Simulation summary

When an adlayer of TaCp on Si-terminated TaSi2(10-12) (1.53 nm² cell) is calculated with rev-vdW-DF2 (remark: the surface itself rearranges; a forced packing, past saturation), the work function Φ at 4.6 nm⁻² is 3.57 eV, the Bader net charge per adsorbed species (mean) at 4.6/nm² is 0.41 e, the work function Φ at 5.2 nm⁻² is 3.28 eV and the Bader net charge per adsorbed species (mean) at 5.2/nm² is 0.37 e. We ran transition-state theory on r²SCAN-D4//PBE0-D3(BJ) on the gas-phase reaction TeMe2 + NH3 → TeMe(NH2) + CH4 (remark: not checked against measurements; the barrier from the reactants' complex may be much higher) and found that its log10 of the pseudo-first-order rate constant in s⁻¹ at 100 Pa of co-reactant and 200 °C is -25.3, its log10 of the pseudo-first-order rate constant in s⁻¹ at 100 Pa of co-reactant and 300 °C is -20.4 and its log10 of the pseudo-first-order rate constant in s⁻¹ at 100 Pa of co-reactant and 400 °C is -16.9. We ran r²SCAN ΔSCF on a C interstitial defect neighboring a N interstitial defect in diamond cubic silicon (charge -1, atom: N with 3 Si at 1.71 to 1.78 Å, part of the defect) (remark: such values missed their lab check; one k-point can split like atoms by about 0.3 eV) and found that its N 1s core-level binding energy shift relative to substitutional N on the Si site in charge state -1 is -0.68 eV, its N 1s initial-state CLS vs. N_Si (q = -1) is -1.11 eV and its final-state contribution to the N 1s core-level shift relative to N on the Si site in charge state -1 is 0.43 eV. When Ru(η5-C5H5)2 adsorbed on clean Cu(111) (molecularly adsorbed at 1.14 per nm²) is calculated with r²SCAN+rVV10, the surface deformation energy is 0.01 eV, the distortion energy of the adsorbate, E$_{dist}$,ads is 0.01 eV, the interaction energy of the deformed adsorbate and surface is -0.79 eV and the nonlocal dispersion contribution to the adsorption energy is -0.53 eV. When polar orthorhombic (Pca21) HfO2 with Y on 6.25% of the cation sites and compensating vacancies on 1.56% of the O sites (stress-free, one quasi-random Hf30Y2O63 cell) is calculated with LDA (remark: not checked against measurements), the calculated band-gap energy (counting any defect levels) is 3.37 eV. We ran LAK on r²SCAN geometries on an O atom (bonded to 1 In and 3 Zn; to 4 Zn without the defect; 2.44 Å from the defect) at interstitial H (charge -1; as H on metal; nearest metals Zn at 1.6 Å, Zn at 1.8 Å, Zn at 1.8 Å, Zn at 2.5 Å and Zn at 3.3 Å) in a-In-Zn-O (cation ratio In:Zn = 1:3) (remark: such values missed their lab check; a learned potential made the glass; usually not the lowest form at this charge) and found that its oxygen-17 quadrupolar coupling C_Q is 4.38 MHz. We ran LAK on r²SCAN geometries on an O atom (bonded to 1 In and 2 Ga at 1.83 to 2.25 Å) in amorphous In-Ga-Zn-O (In:Ga:Zn = 1:4:1) (quenched structure 1, no defects) (remark: such values missed their lab check; a learned potential made the glass) and found that its oxygen-17 quadrupolar coupling C_Q is 4.86 MHz. When the reaction O-H* + Ti(NMe2)4 → O-Ti(NMe2)3* + HNMe2 (Ti(NMe2)4 = tetrakis(dimethylamido)titanium) on Cu$_{2}$O(100) with bridging OH at an areal density of 5.6/nm², standing in for copper's native oxide (in-plane cell area 1.43 nm²) is calculated with optB88-vdW//r²SCAN+rVV10 (remark: not checked against measurements), the reaction energy from the separated reactants to the adsorbed products is -1.67 eV, the energy of the separated products relative to the separated reactants is -1.62 eV and the desorption energy of the gaseous by-product is 0.06 eV. When cubic zinc-blende AlN with 4.17% of the cations substituted by Mg and 4.17% by Sn (fully relaxed Al$_{44}$Mg$_{2}$Sn$_{2}$N$_{48}$ supercell, one special quasi-random structure) is calculated with r²SCAN+rVV10, the cell volume normalised by the number of cation sites is 21.31 Å³. When monoclinic Ca$_{5}$Au$_{4}$ (P2$_{1}$/c) (r²SCAN meta-GGA geometry, axes labelled b, a, c from longest to shortest) is calculated with GGA-PBEsol, the resistivity scaling figure of merit ρλ (constant-λ approximation, from orientation-averaged σ) is 25.8 ×10⁻¹⁶ Ω m². When the gas-phase dissociation Ru(cod)(CO)3 → Ru(CO)3 + cod (cod: 1,5-cyclooctadiene) is calculated with PBE0-D3(BJ)//ωB97X-D3(BJ) (remark: not checked against measurements), the bond strength (BDE, 0 K) is 2.49 eV. When one CO2 molecule in bond-switch-generated a-SiO$_{2}$ of normal density (lowest-energy solute site in one amorphous cell, centred 3.04 Å from the nearest atom of the solute-free host, minimum solute–host separation r(C–O) = 3.04 Å) is calculated with rev-vdW-DF2 on r²SCAN+rVV10 geometries (remark: not checked against measurements; the glass is a bond-switching model), the solution energy E$_{sol}$ (gas-phase reference, negative = bound) is -0.48 eV. When the reaction C2H3O2* + H2 → AcOH + H* at a full inhibitor layer of acetic acid (bound by AcOH + OH* → C2H3O2* + H2O; 6.7 per nm²) on amorphous HfO$_{2}$ with 6.7 OH/nm² (in-plane cell area 1.19 nm²) is calculated with r²SCAN+rVV10 (remark: this method missed its lab check on layers' densities and losses; an approximate top, which may be no true saddle; an unconfirmed saddle; one patch of a glass that a learned potential made), the activation barrier from the adsorbed state is 2.09 eV and the TS energy relative to separated reactants is 2.00 eV. We ran HSE on Sr/Si co-substituted wurtzite AlN with cation-site fractions of 4.17% Sr and 4.17% Si (fully relaxed Al$_{44}$Sr$_{2}$Si$_{2}$N$_{48}$ supercell, one special quasi-random structure) and found that its longitudinal sound velocity v$_{33}$^D is 10.63 km/s. We ran r²SCAN + Boltzmann transport with electron-phonon scattering on CsCl-type MgAg (remark: this method missed its lab check) and found that its phonon-limited electrical resistivity at 295 K is 3.67 μΩ-cm and its electron mean free path λ at 295 K, from the ρλ product and the phonon-limited resistivity is 25.2 nm. When the O atom (of those within 4 Å) whose 1s level changes most at an O vacancy (charge 0) in amorphous In-Ga-Zn-O (In:Ga:Zn = 1:3:6) is calculated with r²SCAN with half a core hole (remark: such values missed their lab check; a learned potential made the glass; some sites may ionize in a larger cell; some sites include a lasting rearrangement of the glass), the avg. O K-edge XAS ΔE$_{onset}$ (17 sites, ref. same atom without defect) is -0.43 eV, the change in onset energy of an atom's O K-edge absorption on introducing the defect, lowest of 17 sites is -0.87 eV, the displacement of the oxygen K-edge absorption threshold energy from the same atom's defect-free value, maximum over 17 sites is 0.06 eV, the O K-edge onset shift std. dev. (1σ, 17 sites) is 0.27 eV, the shift in the O K-edge absorption threshold from that of the same atom with no defect, average of the 3 sites with bonds to 2 gallium and 1 zinc atoms is -0.43 eV and the shift in the O K-edge absorption threshold from that of the same atom with no defect, average of the 6 sites with bonds to 1 gallium and 3 zinc atoms is -0.48 eV.